| Formula | Symmetry | Case | Method | Remark | Result |
|---|---|---|---|---|---|
| Ag5 Ca6 Ir1 | C2/m | Pt atom occupying an Ag lattice site (next to 8 Ca), 1/15 substitution | DFT-HSE06 | - | density of states within about 0.4 eV of the Fermi level 0.421 states/eV per atom |
| In1 Pt1 V6 | Pm-3 | neutral missing In atom, calculated in a cell of 32 atoms | r²SCAN+rVV10 | - | density of states within about 0.4 eV of the Fermi level 1.183 states/eV per atom |
| TiRh2Ni | P4/mmm | Pd substituting for Ni, 1 in 8 | BEEF-vdW | - | density of states within about 0.4 eV of the Fermi level 0.971 states/eV per atom |
| Ba4 I4 Po1 | C2/m | Te atom occupying an I lattice site (5-fold site), 1/12 substitution | r²SCAN+SOC | - | density of states within about 0.4 eV of the Fermi level 0.445 states/eV per atom |
| Pd | - | substitutional Ca, 1/27 substitution | DFT (LDA) | - | density of states within about 0.4 eV of the Fermi level 1.615 states/eV per atom |
| C4 Cr1 Nb1 Ta2 | R3m | W atom occupying a Nb lattice site, 1/4 substitution | DFT-PBEsol | - | density of states within about 0.4 eV of the Fermi level 0.431 states/eV per atom; spin polarisation near the Fermi level 16.43 %; net spin moment of the cell 6.208 μB; largest spin moment on one atom 1.604 μB |
| Ag4MnCoAl2S8 | C2 | - | DFT-r2SCAN | - | density of states within about 0.4 eV of the Fermi level 0.430 states/eV per atom; spin polarisation near the Fermi level 44.91 %; largest spin moment on one atom 4.026 μB; energy of mixing from Ag2MnAlS4 and Ag2CoAlS4 in the I-4 structure 1.629 meV/atom |
| A15 Mo<sub>3</sub>Sn | Pm-3n | Y atom occupying a Mo lattice site, 1/24 substitution | DFT-r2SCAN | - | density of states within about 0.4 eV of the Fermi level 0.538 states/eV per atom |
| Ru4Al | I4/m | - | DFT (LDA) | - | density of states within about 0.4 eV of the Fermi level 1.178 states/eV per atom |
| Al1 Au1 | Pnma | Ag atom occupying an Au lattice site, dopant: Ag, 12.5% | MS-PBEl | doubtful: the cells may differ in a second way, such as a distortion that only some of them made, so their differences needn't come from the stated change | density of states within about 0.4 eV of the Fermi level 0.218 states/eV per atom |
| Ca1 Mn4 Si4 Zr1 | P4/mmm | - | DFT-PBEsol | - | density of states within about 0.4 eV of the Fermi level 0.601 states/eV per atom; largest spin moment on one atom 1.883 μB |
| orthorhombic PtSi | Pnma | Fe atom occupying a Pt lattice site, 1/16 substitution | DFT-r2SCAN | - | density of states within about 0.4 eV of the Fermi level 0.242 states/eV per atom |
| MgSc2Br6 | C2/m | neutral Sc interstitial, 27-atom cell | r²SCAN+rVV10 | - | density of states within about 0.4 eV of the Fermi level 0.440 states/eV per atom |
| BaAg2ZnF8 | P-1 | neutral Ag vacancy, 36-atom cell | DFT-HSE06 | - | density of states within about 0.4 eV of the Fermi level 0.307 states/eV per atom |
| Bi1 Sb1 Sc2 | Pbcm | Se atom occupying a Bi lattice site, 1/8 substitution | DFT-HSE06 | - | density of states within about 0.4 eV of the Fermi level 0.230 states/eV per atom |
| δ-AuSn | - | Ti atom occupying a Sn lattice site, dopant: Ti, 25% | DFT-HSE06 | - | density of states within about 0.4 eV of the Fermi level 0.370 states/eV per atom |